Crystal  Symmetry  System  Theory  Result
CoGe  Pnma, orthorhombic  -1% (010) biaxial strain  vdW-DF-cx  D(E) averaged from about 0.2 eV below to about 0.2 eV above EF 0.810 states/eV per atom
InGaAs2  Cm  -  r2SCAN meta-GGA  volume per atom 25.5 Å³/atom
WMoRuCu  Pmm2  -  HSE06 hybrid DFT  computed bandgap energy 0.00 eV
Hf3Pt2SSe9  P3m1, trigonal  -  r2SCAN+rVV10+SOC  volume per atom 23.6 Å³/atom